Simulation summary

rVV10 gives diamond (carbon) a bulk modulus of 425 GPa. Experimentally, it has a bulk modulus of 440 GPa (diamond). PET-OMat-S (machine-learned potential) gives Ga₃InN₃Sb (Pmm2, orthorhombic) a bulk modulus of 99 GPa. PBEsol gives TiSi₂C₃ (Cmc2₁, orthorhombic) a bulk modulus of 198 GPa. PBEsol gives GeHfO₄ (Cmmm, orthorhombic) a bulk modulus of 228 GPa. As measured, GeHfO4 (I41/a) has a bulk modulus of 242 GPa. PBE predicts that germanium monotelluride (Fm-3m, cubic) (keeping the MnTe lattice) has a bulk modulus of 73 GPa. Measurements on unstrained GeTe (R3m) find a bulk modulus of 49.9 GPa. PET-OMat-S (machine-learned potential) gives Ni₂Pt₂GeSi₃ (Pm, monoclinic) a bulk modulus of 157 GPa. PBE gives ZrTiC₂ (P4/mmm, tetragonal) (keeping the TiTaC₂ lattice) a bulk modulus of 321 GPa. PET-OMAD-S (machine-learned potential) gives Ta₂HfSi₃C₆ (P3m1, trigonal) a bulk modulus of 193 GPa.